Calculations on Te (P212121) with HSE06+D3(BJ) (remark: doubtful: it includes the strain energy of another functional's geometry) yield a ΔE relative to P41 of 30.13 meV per atom.